DFT results

Calculations on Zn on Cu's site in Cu2O (space group Pn-3m) with DFT (r2SCAN) (remark: this charge state isn't settled) yield a Bader charge on Zn for defect charge state q = -1 of 0.60 e.

With r2SCAN+rVV10, we obtain for a neutral Zn atom on Ga's site in GaAs(110) surface without adsorbates (lateral cell area of 1.35 nm²) a Bader charge of the Zn atom (in the top atomic layer) of 0.53 e, a Bader charge of the Zn atom (in the second atomic layer) of 0.55 e, a Bader charge of the Zn atom (in the third atomic layer) of 0.56 e, a Bader charge of the Zn atom (in the fourth atomic layer) of 0.57 e and a Bader charge of the Zn atom (in the sixth atomic layer) of 0.58 e.

With DFT (r2SCAN), we obtain for the point defect Zn_Li in rhombohedral LiNbO3 (space group R3c, #161) a Bader charge on Zn for defect charge state q = +1 of 1.39 e.

Calculations on a top Zn atom (originally bonded to 3 O) carrying 2 dmae (the surface has 2 H on its O atoms; dmae = 2-dimethylaminoethoxide) on bare (10-10) surface of wurtzite ZnO (A = 1.34 nm² per surface cell) with r2SCAN+rVV10 (remark: crowded by its periodic images) yield a net Bader charge on the Zn atom of 1.32 e, a total Bader charge of the ligands of -1.20 e, a Δz(Zn), outward positive of 0.31 Å, a bond length from the Zn atom to its nearest bonded surface atom of 1.94 Å and a remaining surface coordination of the Zn atom, ligands excluded of 2.

Calculations on the point defect Zn_i in YAG (Al5O12Y3) with DFT (r2SCAN) yield a Bader charge on Zn for defect charge state q = +2 of 1.26 e, a Bader charge on Zn for defect charge state q = +1 of 0.74 e and a Bader charge on Zn for defect charge state q = 0 of 0.07 e.

Calculations on interstitial Zn in zinc-blende GeSi (space group F-43m) with DFT (r2SCAN) (remark: this charge state isn't settled) yield a Bader charge on Zn for defect charge state q = +2 of 0.57 e and a Bader charge on Zn for defect charge state q = 0 of 0.11 e.

With r2SCAN+rVV10, we obtain for the point defect Zn_Cd in hexagonal CdSe a Bader charge on Zn for defect charge state q = 0 of 0.85 e.

Calculations on the point defect Zn_i in zinc-blende AsGa (space group F-43m, #216) with DFT (r2SCAN) yield a Bader charge on Zn for defect charge state q = +2 of 0.68 e, a Bader charge on Zn for defect charge state q = +1 of 0.45 e and a Bader charge on Zn for defect charge state q = 0 of 0.10 e.

With r2SCAN+rVV10, we obtain for the point defect Zn_i in 2H-MoSe2 a Bader charge on Zn for defect charge state q = +2 of 0.92 e, a Bader charge on Zn for defect charge state q = +1 of 0.78 e and a Bader charge on Zn for defect charge state q = 0 of 0.64 e.

With DFT (r2SCAN), we obtain for the point defect Zn_i in A-type La2O3 a Bader charge on Zn for defect charge state q = +2 of 1.19 e, a Bader charge on Zn for defect charge state q = 0 of 0.21 e, a Bader charge on Zn for defect charge state q = -3 of -0.85 e and a Bader charge on Zn for defect charge state q = -4 of -1.17 e.

With r2SCAN+rVV10, we obtain for a neutral Zn atom on Al's site in AlN(10-10) surface without adsorbates (lateral cell area of 1.23 nm²) (remark: a carrier lies partly on the slab's underside) a Bader charge of the Zn atom (in the top atomic layer) of 1.11 e, a Bader charge of the Zn atom (in the second atomic layer) of 1.15 e, a Bader charge of the Zn atom (in the third atomic layer) of 1.09 e, a Bader charge of the Zn atom (in the fourth atomic layer) of 1.11 e and a Bader charge of the Zn atom (in the sixth atomic layer) of 1.12 e.

Calculations on Zn on C's site in C (space group Fd-3m) with DFT (r2SCAN) yield a Bader charge on Zn for defect charge state q = 0 of 0.91 e, a Bader charge on Zn for defect charge state q = -1 of 0.87 e and a Bader charge on Zn for defect charge state q = -2 of 0.83 e.

Calculations on the point defect Zn_i in molybdenite (MoS2) (space group P63/mmc, #194) with r2SCAN+rVV10 yield a Bader charge on Zn for defect charge state q = +2 of 1.08 e, a Bader charge on Zn for defect charge state q = +1 of 0.94 e and a Bader charge on Zn for defect charge state q = 0 of 0.82 e.

With DFT (r2SCAN), we obtain for the point defect Zn_Ge in rutile GeO2 a Bader charge on Zn for defect charge state q = -2 of 1.43 e.

With DFT (r2SCAN), we obtain for the point defect Zn_i in Al7GaN8 (space group Cm, #8) (atomically ordered alloy) a Bader charge on Zn for defect charge state q = +2 of 0.94 e, a Bader charge on Zn for defect charge state q = 0 of 0.15 e and a Bader charge on Zn for defect charge state q = -2 of 0.51 e.

Calculations on the point defect Zn_i in O2Zr (space group P42/nmc, #137) with DFT (r2SCAN) yield a Bader charge on Zn for defect charge state q = +2 of 1.25 e and a Bader charge on Zn for defect charge state q = 0 of 0.48 e.

With r2SCAN+rVV10, we obtain for a top Zn atom (originally bonded to 4 Cl) carrying 1 OCH3 (the surface has 1 Cl fewer) on delta-ZnCl2 (100) (A = 1.82 nm² per surface cell) a net Bader charge on the Zn atom of 1.24 e, a total Bader charge of the ligands of -0.64 e, a Δz(Zn), outward positive of -0.10 Å, a bond length from the Zn atom to its nearest bonded surface atom of 2.25 Å and a remaining surface coordination of the Zn atom, ligands excluded of 3.

Calculations on the point defect Zn_Ga in CuAu-ordered AlAs2Ga (space group P-4m2, #115) (atomically ordered alloy) with DFT (r2SCAN) yield a Bader charge on Zn for defect charge state q = -1 of 0.59 e.

With r2SCAN+rVV10, we obtain for a top Zn atom (originally bonded to 5 F) carrying 2 C2H5 (the surface has 2 F fewer) on ZnF2 (110) surface (A = 1.65 nm² per surface cell) (remark: a state may be metastable) a net Bader charge on the Zn atom of 0.85 e, a total Bader charge of the ligands of -0.77 e, a Δz(Zn), outward positive of 2.91 Å and a remaining surface coordination of the Zn atom, ligands excluded of 0.0.

With r2SCAN+rVV10, we obtain for the point defect Zn_In in cubic InP (space group F-43m, #216) a Bader charge on Zn for defect charge state q = -1 of 0.69 e.

Calculations on interstitial Zn in In3AlAs4 (space group P-43m) (an ordered alloy) with r2SCAN+rVV10 yield a Bader charge on Zn for defect charge state q = +2 of 0.62 e.

With DFT (r2SCAN), we obtain for interstitial Zn in zinc-blende GaP (space group F-43m) (remark: this charge state isn't settled) a Bader charge on Zn for defect charge state q = +2 of 0.76 e.

With r2SCAN+rVV10, we obtain for a neutral Zn atom on Ga's site in GaN(10-10) surface without adsorbates (lateral cell area of 1.32 nm²) (remark: a carrier lies partly on the slab's underside) a Bader charge of the Zn atom (in the top atomic layer) of 1.12 e, a Bader charge of the Zn atom (in the second atomic layer) of 1.17 e, a Bader charge of the Zn atom (in the third atomic layer) of 1.10 e, a Bader charge of the Zn atom (in the fourth atomic layer) of 1.14 e and a Bader charge of the Zn atom (in the sixth atomic layer) of 1.14 e.

With r2SCAN+rVV10, we obtain for the point defect Zn_i in h-BN a Bader charge on Zn for defect charge state q = +2 of 1.22 e, a Bader charge on Zn for defect charge state q = +1 of 0.68 e, a Bader charge on Zn for defect charge state q = 0 of 0.11 e and a Bader charge on Zn for defect charge state q = -1 of 0.09 e.

With DFT (r2SCAN), we obtain for the point defect Zn_i in wurtzite BeO (space group P63mc, #186) (remark: the guest may have taken a host atom's site; may be far off, from a poor partition) a Bader charge on Zn for defect charge state q = +2 of 1.29 e and a Bader charge on Zn for defect charge state q = +1 of 0.97 e.

With DFT (r2SCAN), we obtain for Zn on Al's site in zinc-blende AlP (space group F-43m) a Bader charge on Zn for defect charge state q = -1 of 0.67 e.

With DFT (r2SCAN), we obtain for the point defect Zn_i in cubic CaF2 a Bader charge on Zn for defect charge state q = +2 of 1.45 e, a Bader charge on Zn for defect charge state q = 0 of 0.20 e and a Bader charge on Zn for defect charge state q = -2 of -1.00 e.

With DFT (r2SCAN), we obtain for the point defect Zn_i in quartz (O2Si) (space group P3221, #154) a Bader charge on Zn for defect charge state q = +2 of 1.41 e, a Bader charge on Zn for defect charge state q = +1 of 0.82 e, a Bader charge on Zn for defect charge state q = 0 of 0.37 e and a Bader charge on Zn for defect charge state q = -2 of 0.27 e.

With DFT (r2SCAN), we obtain for the point defect Zn_i in Al7InN8 (space group Cm, #8) (atomically ordered alloy) (remark: this charge state isn't settled) a Bader charge on Zn for defect charge state q = +2 of 0.96 e and a Bader charge on Zn for defect charge state q = 0 of -0.17 e.

With DFT (r2SCAN), we obtain for the point defect Zn_Si in alpha-N4Si3 (6c site, 4-fold coordinated by nitrogen, average site–N distance 1.73 Å) a Bader charge on Zn for defect charge state q = 0 of 1.23 e and a Bader charge on Zn for defect charge state q = -2 of 1.19 e.